First-principles data

compound & space group & system & theory & conduction band minimum below the vacuum level [eV] \\
\hline
rhombohedral LaLuCO(11-20) surface & R3m, rhombohedral & t_film = 7.1 Å & revPBE+D3(BJ) & 1.7 \\